Computed values

| Formula | Case | Theory | Remark | Lower limit of log10 of the uptake rate on Ru(0001) over that on crystalline HfO2 (150 °C) | Lower limit of log10 of the uptake rate on Ru(0001) over that on crystalline HfO2 (250 °C) | Lower limit of log10 of the uptake rate on Ru(0001) over that on crystalline HfO2 (350 °C) | Upper limit of log10 of the uptake rate on Ru(0001) over that on crystalline HfO2 (150 °C) | Upper limit of log10 of the uptake rate on Ru(0001) over that on crystalline HfO2 (250 °C) | Upper limit of log10 of the uptake rate on Ru(0001) over that on crystalline HfO2 (350 °C) |
|---|---|---|---|---|---|---|---|---|---|
| bare Ru(0001) versus hydroxylated monoclinic HfO2(-111), with 2.3 terminal OH and 2.3 bridging OH per nm² | initial uptake of RuO4 with no inhibitor, partial pressure of the precursor: 10 Pa | transition-state theory on optB88-vdW//r2SCAN+rVV10 (no better than guessing on published processes) | r2SCAN+rVV10 missed its lab check on sticking probabilities; first steps on ideal surfaces, not a film's selectivity; the limits are for a further step that takes 1 s or no time; this approach missed its lab check on selectivity; uptake on Ru(0001) may be too high; uptake on crystalline HfO2 may be too low | 3.8 | 4.0 | 4.1 | 9.2 | 10.9 | 11.9 |